A 2D sheet of SnS2 (tin disulfide) was studied in PBEsol, where its theoretical widest DOS gap near the Fermi level EF equals 1.528 eV and its theoretical gap between the highest occupied and lowest unoccupied levels equals 1.528 eV.

A (100) slab of tetragonal VO (vanadium monoxide) (P4/nmm) (4.2 Å thick) was studied in r2SCAN, where its mean NN distance equals 1.860 Å, its film thickness (nucleus to nucleus) equals 2.791 Å and its smallest interatomic separation equals 1.833 Å.

A tin substitutional on bismuth in monoclinic Ba2SrNBi (P2/m) (1 out of 6) was studied in PBEsol (remark: doubtful), where its ΔE_sub equals 1.05 eV.

Hf3B2 (P4/mbm) was studied in LDA (remark: doubtful: it includes the strain energy of another functional's geometry), where its E_form equals -0.48 eV atom⁻¹.

tetragonal MoCu2Se4 (I-42m) was studied in optPBE-vdW, where its conduction-band effective mass equals 1.20 m_0.

monoclinic Cd4Mg2S4TeSe (Cm) was studied in HSE06, where its ΔE_mix vs. P3m1 MgCd2S2Te and P3m1 MgCd2S2Se equals 2.180 meV/atom.

A neutral Sc-on-Ga antisite (next to 8 Ga and 4 Hf) in ScHfGa6 (P4/mmm) (32-atom cell) was studied in LDA, where its DOS near EF (about ±0.4 eV) equals 0.385 states/eV per atom.

A molybdenum substitutional on manganese in tetragonal Ni9CoMn2 (P4/mmm) (1 out of 8) was studied in r2SCAN, where its lattice parameter along the a axis equals 3.529 Å, its length of lattice vector c equals 10.65 Å, its average distance from the dopant site to its 12 nearest neighbors equals 2.518 Å and its volume change per atom equals 0.618 %.